a-InGaZnO4 model prepared by cooling at 270 K/ps, O atom (bonded to 1 Ga and 2 Zn at 1.91 to 2.01 Å), no defects, quench #6 by r2SCAN with semicore states (remark: such values missed their lab check; a learned potential made the glass; the sign means little, as η is near 1) → ¹⁷O C_Q -2.99 MHz